At the r2SCAN+U level, CoCrO₄ [Cmcm] (evaluated at temperature T = 600 K) shows a frequency below which heat is carried (50%) of 79 cm-1 and a frequency below which heat is carried (90%) of 200 cm-1.
According to r²SCAN, AlCdLa₃S₇ [P6₃] has an elastic constant (C11) of 103 GPa, an elastic constant (C12) of 36.4 GPa, an elastic constant (C13) of 46.8 GPa, an elastic constant (C33) of 62.7 GPa and an elastic constant (C44) of 36.0 GPa.
According to PBEsol+SOC, AuHfNi [I4mm] has a superconducting temperature at other mu star (0.10) of 0.00 K and a superconducting temperature at other mu star (0.16) of 0.00 K.
According to r2SCAN+rVV10, Al₂SeTe₂ [Imm2] (evaluated at temperature T = 300 K) has a lattice thermal conductivity of 6.8 W/(m K), an isotopically pure lattice thermal conductivity of 7.0 W/(m K), a lattice thermal conductivity in 100 nm grains of 4.2 W/(m K), a lattice thermal diffusivity of 5.3 mm²/s, an isochoric heat capacity of 1.27 MJ/(m³ K) and a heat capacity weighted anharmonic linewidth percent of frequency of 0.82.
According to r2SCAN+U, Co₂F₆Fe [P4₂/mnm] (remark: without LO-TO splitting) has a highest zone-center phonon of 512 cm⁻¹.
According to r²SCAN, Al₂CoCr₃S₈ [R3m] (evaluated at temperature T = 600 K) has a frequency below which heat is carried in 100 nm grains (50%) of 79 cm-1 and a frequency below which heat is carried in 100 nm grains (90%) of 188 cm-1.
At the r2SCAN+U level, AgMgCo2F8 [Amm2] shows a vibrational free energy (50 K) of 48 meV/atom, a vibrational free energy (100 K) of 46 meV/atom, a vibrational free energy (200 K) of 33 meV/atom, a vibrational free energy (298 K) of 12 meV/atom, a vibrational free energy (600 K) of -94 meV/atom and a vibrational free energy (1000 K) of -292 meV/atom.
At the r²SCAN level, GaLaOS₂ [Pbcm] shows an energy above hull of 13 meV/atom, a cohesive energy of 5.26 eV/atom and a density of 5.16 g/cm³.
According to r2SCAN and r2SCAN+rVV10, ScInS3 [Cmc21] has a refractive indices for light polarised (along a) of 2.563, a refractive indices for light polarised (along b) of 2.244 and a refractive indices for light polarised (along c) of 2.637.
According to r²SCAN, Ca₃NaO₆Ru [R3̄c] has a mean on site force constant (Na) of 98 N/m, a mean on site force constant (Ca) of 117 N/m, a mean on site force constant (Ru) of 591 N/m and a mean on site force constant (O) of 172 N/m.
At the r²SCAN level, F₂O₃Sr₄ [C2/m] shows a strongest infrared line of 243 cm-1, a strongest infrared line's intensity of 1072 km/mol, a total infrared intensity of 3929 km/mol and a highest polar longitudinal frequency of 471 cm-1.
According to r2SCAN+SOC, holes in the valence band of Li₄O₅Se [C2/c] has a highest power factor over relaxation time (300 K) of 14 ×10¹⁰ W/(m K² s), a highest power factor over relaxation time (600 K) of 25 ×10¹⁰ W/(m K² s) and a highest power factor over relaxation time (900 K) of 27 ×10¹⁰ W/(m K² s).
At the r2SCAN+rVV10 and r2SCAN level, MoSTe [R3m] shows a strongest Raman line of 236 cm-1, a strongest Raman line percent of area of 82, a strongest Raman line efficiency of 12000 ×10⁻⁹ per cm per sr, a total Raman efficiency of 15000 ×10⁻⁹ per cm per sr and a mean electronic permittivity of 14.72.
According to PBEsol+SOC, MoW₃ [I4/mmm] has an electron phonon coupling lambda of 0.29, a three lowest branches share of lambda of 12 %, a superconducting temperature of 0.00 K, a superconducting temperature anisotropic of 0.00 K, a Sommerfeld coefficient with phonon enhancement of 5.3 mJ/(K² mol of formula units) and a states of both spins at Fermi level of 0.44 per eV per atom.
At the r²SCAN level, LiN₂U [I4₁/amd] (evaluated at temperature T = 600 K) shows a frequency below which heat is carried in 100 nm grains (50%) of 73 cm-1 and a frequency below which heat is carried in 100 nm grains (90%) of 401 cm-1.
Experimentally, Ta4AlC3 (P63/mmc) has a linear thermal expansion coefficient of 8.2 10⁻⁶/K (413 MAX phase, polycrystal, dilatometry). At the r²SCAN level, Ta4AlC3 [P63/mmc] shows a mean linear thermal expansion at 300 K of 5.6 ppm/K, a mean linear thermal expansion from 300 to 1000 K of 6.5 ppm/K, a fully quasi harmonic thermal expansion at 300 K of 5.8 ppm/K, a mean Gruneisen parameter at 300 K of 1.61, a thermal pressure at 300 K of 4.1 MPa/K and a zero point swelling of 0.46 % of volume.